{"compound": "Sr-Mg-Ag compound SrMgAg5", "space_group": "I-4m2", "system": "+1% (001) biaxial strain", "method": "r²SCAN", "lattice constant a [Å]": 7.337, "lattice constant c [Å]": 5.448, "density [g/cm³]": 7.375, "mean distance to the nearest neighbour [Å]": 2.855, "shortest distance from Mg to its first shell of neighbours [Å]": 2.724, "longest distance from Mg to its first shell of neighbours [Å]": 2.988}
{"compound": "TaSn2PtS8", "space_group": "P2/m", "method": "vdW-DF2", "density of states within about 0.4 eV of the Fermi level [states/eV per atom]": 0.241}